Calculated properties

* interface of β-Al₀.₂₅In₀.₂₅Ga₁.₅O₃ with β-Ga₂O₃, (001) orientation, at the in-plane lattice constant of β-Al₀.₂₅In₀.₂₅Ga₁.₅O₃: a dielectric-dependent hybrid + SOC (remark: this method failed a lab check: barrier for holes) hole barrier from β-Al₀.₂₅In₀.₂₅Ga₁.₅O₃ into β-Ga₂O₃ 0.006 eV
* interface of K₀.₅Na₀.₅TaO₃ with BaTiO₃, (001) orientation, at the in-plane lattice constant of GdScO₃: a dielectric-dependent hybrid + SOC hole barrier from K₀.₅Na₀.₅TaO₃ into BaTiO₃ -0.444 eV, calculated Eg(K₀.₅Na₀.₅TaO₃) 3.912 eV, calculated Eg(BaTiO₃) 3.199 eV
* interface of β-(Al₀.₂₅Ga₀.₇₅)₂O₃ with β-Al₁.₂₅In₀.₅Ga₀.₂₅O₃, (001) orientation, at the in-plane lattice constant of β-Al₁.₂₅In₀.₅Ga₀.₂₅O₃: a dielectric-dependent hybrid + SOC (remark: this method failed a lab check: barrier for holes) hole barrier from β-(Al0.25Ga0.75)2O3 into β-Al1.25In0.5Ga0.25O3 0.165 eV
* interface of PbHf₀.₂₅Ti₀.₇₅O₃ with Y₀.₅Bi₀.₅Al₀.₂₅Lu₀.₇₅O₃, (001) orientation, at the in-plane lattice constant of SrTiO₃: a dielectric-dependent hybrid + SOC hole barrier from PbHf₀.₂₅Ti₀.₇₅O₃ into Y₀.₅Bi₀.₅Al₀.₂₅Lu₀.₇₅O₃ -0.156 eV, calculated Eg(PbHf₀.₂₅Ti₀.₇₅O₃) 2.447 eV, calculated Eg(Y₀.₅Bi₀.₅Al₀.₂₅Lu₀.₇₅O₃) 4.036 eV
* interface of Ba₀.₅Sr₀.₅ZrO₃ with La₀.₅Y₀.₅ScO₃, (001) orientation, at the in-plane lattice constant of PrScO₃: a dielectric-dependent hybrid + SOC hole barrier from Ba₀.₅Sr₀.₅ZrO₃ into La₀.₅Y₀.₅ScO₃ -0.548 eV, calculated Eg(Ba₀.₅Sr₀.₅ZrO₃) 5.599 eV, calculated Eg(La₀.₅Y₀.₅ScO₃) 6.226 eV
* interface of In₀.₁₈₇₅Al₀.₇₅Ga₀.₀₆₂₅N with AlGaN (Al content 31.25%), (0001) orientation, at the in-plane lattice constant of In₀.₀₆₂₅Al₀.₉₃₇₅N: HSE06 + SOC (remark: this method failed a lab check: barrier for holes) hole barrier from In₀.₁₈₇₅Al₀.₇₅Ga₀.₀₆₂₅N into Al₀.₃₁₂₅Ga₀.₆₈₇₅N -0.208 eV
* interface of In₀.₂₅Ga₀.₇₅P₀.₉₃₇₅Sb₀.₀₆₂₅ with Ge, (110) orientation, at the in-plane lattice constant of GaAs: HSE06 + SOC hole barrier from In₀.₂₅Ga₀.₇₅P₀.₉₃₇₅Sb₀.₀₆₂₅ into Ge -0.784 eV, calculated Eg(In₀.₂₅Ga₀.₇₅P₀.₉₃₇₅Sb₀.₀₆₂₅) 1.744 eV, calculated Eg(Ge) 0.711 eV
* interface of YGa₀.₅Sc₀.₅O₃ with PbSn₀.₂₅Ti₀.₇₅O₃, (001) orientation, at the in-plane lattice constant of SrTiO₃: a dielectric-dependent hybrid + SOC hole barrier from YGa₀.₅Sc₀.₅O₃ into PbSn₀.₂₅Ti₀.₇₅O₃ -1.140 eV, calculated Eg(YGa₀.₅Sc₀.₅O₃) 6.935 eV, calculated Eg(PbSn₀.₂₅Ti₀.₇₅O₃) 2.545 eV